Calculated properties

Formula, Symmetry, Functional, Result
CoRhPt2, "P4mm, No. 99", r²SCAN, magnetic moment per atom 0.97 Bohr magnetons per atom
Ba3Ge2B6O16, "P-1, No. 2", r²SCAN, r2SCAN band gap without spin-orbit coupling 5.08 eV
Sr2Ir3AgGe4, "P-4m2, No. 115", r²SCAN, real permittivity ε′ at 633 nm -8.0; ε″(633 nm) 10
K3CuO2, "P41212, No. 92", r²SCAN, density-of-states mass of conduction electrons 0.68 m_e; Nc at 300 K 1.4e+19 cm^-3; energy separation to the next conduction band 0.30 eV; hole DOS effective mass 30 m_e; hole effective density of states (Nv) at 300 K 4.1e+21 cm^-3; energy separation between the two highest valence bands 0.00 eV
Li4GaRh3O8, R-3m, r²SCAN, electric field gradient (EFG) Vzz at gallium nuclei 2.18 ×10²¹ V/m²; ηQ(Ga) 0.00; magnitude of the Ga quadrupole coupling constant 9.00 MHz; highest NQR transition frequency for Ga 4.50 MHz; electric field gradient (EFG) Vzz at rhodium nuclei -1.69 ×10²¹ V/m²; ηQ(Rh) 0.19
Rb2ReO2F4, "C2/m, No. 12", HSE06, calculated smallest valence-to-conduction band separation at the same k-point 3.40 eV
Mg2In6Bi, "C2/m, No. 12", r²SCAN, average volume per atom 25.6 Å³/atom
NaBaB5O9, "P21/c, No. 14", r²SCAN, average volume per atom 11.7 Å³/atom
Nb6GaGe, "Pm-3, No. 200", r²SCAN, interband imaginary permittivity ε″ at 3 eV 22; interband imaginary permittivity ε″ at 5 eV 10
Ta2Nb7, "C2/m, No. 12", r²SCAN, K0 181 GPa
ZnSn3Sb4, "R3m, No. 160", HSE06, calculated Eg 0.00 eV
LaAl2CmO6, "Imm2, No. 44", r²SCAN, occupation number n_6d per Cm atom 1.1; centre of the filled Cm 6d band with respect to the valence band maximum -3.33 eV; occupation number n_5f per Cm atom 7.1; centre of the filled Cm 5f band with respect to the valence band maximum -1.32 eV; O 2p electron count per atom (filled states) 5.0; occupied O 2p band center relative to the valence band maximum -2.91 eV